AuMg4 in I4/mmm, tetragonal / PET-MAD-S 1.6 (machine-learned potential) (remark: doubtful: it relaxed to a cell whose proportions differ from the given one's by over 8%) / lowest zone-center optical phonon frequency (negative if imaginary) 85.18 1/cm
Pb7Si3C4 in R3m, rhombohedral / DFT (r2SCAN) / N(E) within ~0.4 eV of EF 0.319 states/eV per atom
Y2PdAg in P4/mmm, tetragonal / DFT (PBEsol) / product of resistivity and electron mean free path, averaged over directions 9.354 10⁻¹⁶ Ω m² / ρλ perpendicular to the c-axis 9.066 10⁻¹⁶ Ω m² / ρλ figure of merit for c-axis transport 9.987 10⁻¹⁶ Ω m² / VRH Poisson's ratio 0.349 / aggregate compressional wave velocity VP 4.091 km s⁻¹ / shear sound speed (polycrystalline) 1.968 km s⁻¹
MgYAuAg in F-43m, cubic / DFT (PBEsol) (remark: without LO-TO splitting) / highest Γ-point phonon frequency 214 1/cm
Ni5AlAs in P4/mmm, tetragonal / optB86b-vdW / average volume per atom 12.0 Å^3/atom
YAgSe2 in C2/m, monoclinic, ε_biax = -0.5% in the (010) plane / DFT (LDA) / theoretical smallest direct gap 1.561 eV
KTaAs2 in I-42d, -0.8% biaxial strain in the (001) plane / r2SCAN+SOC / strain energy 0.444 meV/atom / ⟨σ∥⟩ (tension positive) -0.263 GPa
CsKOsO4 in I-4, tetragonal / SCAN+rVV10 / conduction-band effective mass 3.43 m0